Simulation summary

W in Im-3m, interstitial S at the ⟨100⟩ edge dislocation, Burgers vector ⟨100⟩, line along ⟨011⟩, glide plane (011), one defect per 8.9 Å of line; DFT-PBEsol; shortest bond length of S at the dislocation core 2.45 Å; Löwdin charge on S at the dislocation core 0.02 e; distance from the dislocation core center to the most stable site 1.1 Å; excess Voronoi volume of its most stable site in the clean dislocation core 10.9 %
cubic Ge in Fd-3m, cubic, sulfur replacing germanium at the Shockley partial of 90° character, Burgers vector 1/6⟨112⟩, line along ⟨110⟩, glide plane (111), core structure: glide set, with the double-period reconstruction, one defect per 16.1 Å of line; DFT (r2SCAN); shortest interatomic distance from S in the bulk crystal (charge state +1) 2.54 Å; Löwdin partial charge of S in the bulk for the +1 charge state -0.09 e; local magnetic moment of S in the bulk host, charge state +1 (Hirshfeld partitioning) 0.06 μB
cubic SiC in F-43m, cubic, S_C at the perfect screw dislocation, Burgers vector 1/2⟨110⟩, line along ⟨110⟩, core structure: glide set, reconstructed with a double period, one defect per 12.3 Å of line; DFT (r2SCAN); nearest-neighbor distance of S at the dislocation core, charge state +2 2.10 Å; Löwdin atomic charge of S at the dislocation core (defect charge state +2) -0.03 e; distance r from the core center, most stable site, charge state +2 3.0 Å; ΔV/V (Voronoi) of its most favorable site in the clean core (q = +2) 4.6 %